Computed values

With r²SCAN shifted to the HSE06 gap, we obtain for Ba₅Sb₂O₉(O₂) (C2/c) a refractive index along the b axis at 589 nm of 1.90, a 589 nm refractive index along an indicatrix axis inclined at 24° to a of 1.91 and an index of refraction at 589 nm for light polarized 26° from the c-axis of 1.94.
With r²SCAN shifted to the HSE06 gap, we obtain for HgZn₂S₃ (Fdd2) a n_a(589 nm) of 2.77, a refractive index along the b axis at 589 nm of 2.72 and a refractive index n_c at 589 nm of 2.72.
Calculations on C₁₆H₂₀FNO₂ (P1) with r²SCAN+rVV10 shifted to the HSE06 gap yield a refractive index n at 51° from [010] (λ = 589 nm) of 1.58, a refractive index n at 49° from [010] (λ = 589 nm) of 1.74 and a 589 nm refractive index along an indicatrix axis inclined at 35° to a of 1.76.
Calculations on CaBi₂B₄O₁₀ (P1̄) with r²SCAN shifted to the HSE06 gap yield a refractive index n at 8° from [010] (λ = 589 nm) of 1.91, an index of refraction at 589 nm for light polarized 45° from the c-axis of 1.95 and a 589 nm refractive index along an indicatrix axis inclined at 30° to a of 1.97.
Calculations on C15H14BrN (Cc) with r²SCAN+rVV10 shifted to the HSE06 gap yield a 589 nm refractive index along an indicatrix axis inclined at 4° to a of 1.61, a refractive index at 589 nm for light polarized nearly perpendicular to the ab plane of 1.91 and a refractive index along the b axis at 589 nm of 2.26.
With r²SCAN+rVV10 shifted to the HSE06 gap, we obtain for Tl₂CaThTe₄ (P2/m) a refractive index nearly perpendicular to (100) at a wavelength of 589 nm of 3.37, a refractive index along the b axis at 589 nm of 3.43 and an index of refraction at 589 nm for light polarized 4° from the c-axis of 3.58.
With r²SCAN shifted to the HSE06 gap, we obtain for Ca₂MgMoO₆ (C2/m) a refractive index along the b axis at 589 nm of 2.26, an index of refraction at 589 nm for light polarized 3° from the c-axis of 2.26 and a refractive index nearly perpendicular to (100) at a wavelength of 589 nm of 2.29.
With r²SCAN+U+rVV10 shifted to the HSE06 gap, we obtain for Fe₂RuBr₈ (C2/m) an index of refraction at 589 nm for light polarized 13° from the c-axis of 1.07, a refractive index along the b axis at 589 nm of 2.12 and a 589 nm refractive index along an indicatrix axis inclined at 13° to a of 2.92.
With r²SCAN+rVV10 shifted to the HSE06 gap, we obtain for In6Br5Cl (Immm) a n_a(589 nm) of 2.90, a refractive index along the b axis at 589 nm of 2.90 and a refractive index n_c at 589 nm of 2.91.
With r²SCAN+U+rVV10 shifted to the HSE06 gap, we obtain for C₂H₁₀Cr₂N₂O₇ (C2/c) a refractive index along a* (λ = 589 nm) of 1.93, a refractive index along the b axis at 589 nm of 1.98 and a refractive index n_c at 589 nm of 2.03.
Calculations on SrGa₄O₇ (Pmn2₁) with r²SCAN shifted to the HSE06 gap yield a n_a(589 nm) of 1.77, a refractive index along the b axis at 589 nm of 1.75 and a refractive index n_c at 589 nm of 1.76.
With r²SCAN+rVV10 shifted to the HSE06 gap, we obtain for Cs₂FeVS₄ (Fddd) a n_a(589 nm) of 2.78, a refractive index along the b axis at 589 nm of 2.15 and a refractive index n_c at 589 nm of 2.11.
Calculations on TlPa(BO₃)₂ (C2/c) with r²SCAN shifted to the HSE06 gap yield an index of refraction at 589 nm for light polarized 28° from the c-axis of 1.84, a 589 nm refractive index along an indicatrix axis inclined at 43° to a of 1.92 and a refractive index along the b axis at 589 nm of 1.93.
Calculations on LiTl₂SbSe₄ (I4̄) with r²SCAN+rVV10 shifted to the HSE06 gap yield a refractive index at 589 nm (E ⊥ c) of 3.61 and a refractive index n_c at 589 nm of 3.11.
Calculations on Cu2WSe4 (I-42m) with r²SCAN+rVV10 shifted to the HSE06 gap yield a refractive index at 589 nm (E ⊥ c) of 3.50 and a refractive index n_c at 589 nm of 3.17.
With r²SCAN+rVV10 shifted to the HSE06 gap, we obtain for Sr₃GeSe₄ (Pmn2₁) a n_a(589 nm) of 2.70, a refractive index along the b axis at 589 nm of 2.67 and a refractive index n_c at 589 nm of 2.67.
With r²SCAN+rVV10 shifted to the HSE06 gap, we obtain for C8H17N3O4 (P21) a 589 nm refractive index along an indicatrix axis inclined at 23° to a of 1.52, an index of refraction at 589 nm for light polarized 27° from the c-axis of 1.60 and a refractive index along the b axis at 589 nm of 1.63.
With r²SCAN+rVV10 shifted to the HSE06 gap, we obtain for Sr₂Ca₂Sb₂S (I4/mmm) a refractive index at 589 nm (E ⊥ c) of 3.56 and a refractive index n_c at 589 nm of 3.33.
With r²SCAN+rVV10 shifted to the HSE06 gap, we obtain for C₁₄H₉Cl₂N₃O₃S (P1̄) a 589 nm refractive index along an indicatrix axis inclined at 32° to a of 1.70, an index of refraction at 589 nm for light polarized 18° from the c-axis of 2.12 and a refractive index n at 40° from [010] (λ = 589 nm) of 2.22.
Calculations on YbSi2O2N2 (P1) with r²SCAN shifted to the HSE06 gap yield a refractive index for 589 nm light polarised perpendicular to (010) of 1.99, a 589 nm refractive index along an indicatrix axis inclined at 7° to a of 2.01 and a refractive index at 589 nm for light polarized nearly perpendicular to the ab plane of 2.10.
Calculations on Mg₃Ga₂Cl₈ (C2/m) with r²SCAN+rVV10 shifted to the HSE06 gap yield a refractive index along the b axis at 589 nm of 1.84, a refractive index n_c at 589 nm of 1.84 and a refractive index along a* (λ = 589 nm) of 1.87.
Calculations on NaLiMoBr₆ (P3̄1c) with r²SCAN+U+rVV10 shifted to the HSE06 gap yield a refractive index at 589 nm (E ⊥ c) of 1.93 and a refractive index n_c at 589 nm of 2.00.
With r²SCAN+rVV10 shifted to the HSE06 gap, we obtain for BaAg2SiSe4 (I222) a n_a(589 nm) of 2.86, a refractive index along the b axis at 589 nm of 2.82 and a refractive index n_c at 589 nm of 2.63.
With r²SCAN+rVV10 shifted to the HSE06 gap, we obtain for CaMgIn2Cl6 (R-3) a refractive index at 589 nm (E ⊥ c) of 2.00 and a refractive index n_c at 589 nm of 1.99.
With r²SCAN shifted to the HSE06 gap, we obtain for NH4LiBeF4 (Pna21) a n_a(589 nm) of 1.36, a refractive index along the b axis at 589 nm of 1.35 and a refractive index n_c at 589 nm of 1.35.
Calculations on K₃USb₂Se₆ (C2/m) with r²SCAN+rVV10 shifted to the HSE06 gap yield a 589 nm refractive index along an indicatrix axis inclined at 53° to a of 2.75, an index of refraction at 589 nm for light polarized 30° from the c-axis of 2.77 and a refractive index n at 35° from [010] (λ = 589 nm) of 2.89.
With r²SCAN+rVV10 shifted to the HSE06 gap, we obtain for C₇H₈Cl₂O₄ (C2) a RI (λ = 589 nm, ⊥ ab plane) of 1.54, a n_a(589 nm) of 1.61 and a refractive index along the b axis at 589 nm of 1.76.
Calculations on PtP₂Br₈ (C2/m) with r²SCAN+rVV10 shifted to the HSE06 gap yield a refractive index along the b axis at 589 nm of 2.02, a RI (λ = 589 nm, ⊥ ab plane) of 2.12 and a n_a(589 nm) of 2.31.
With r²SCAN+rVV10 shifted to the HSE06 gap, we obtain for C7H6N2O8 (C2) a 589 nm refractive index along an indicatrix axis inclined at 53° to a of 1.67, an index of refraction at 589 nm for light polarized 14° from the c-axis of 2.05 and a refractive index along the b axis at 589 nm of 2.10.
Calculations on Rb3Tb2TmTe6 (C2/m) with r²SCAN+rVV10 shifted to the HSE06 gap yield a RI (λ = 589 nm, ⊥ ab plane) of 2.57, a refractive index along the b axis at 589 nm of 2.84 and a n_a(589 nm) of 2.84.
Calculations on MgAl₂S₄ (R3̄m) with r²SCAN+rVV10 shifted to the HSE06 gap yield a refractive index at 589 nm (E ⊥ c) of 2.22 and a refractive index n_c at 589 nm of 2.29.
With r²SCAN shifted to the HSE06 gap, we obtain for AgSbAsO₆ (C2/c) a refractive index along the b axis at 589 nm of 2.43, an index of refraction at 589 nm for light polarized 43° from the c-axis of 2.65 and a 589 nm refractive index along an indicatrix axis inclined at 45° to a of 5.35.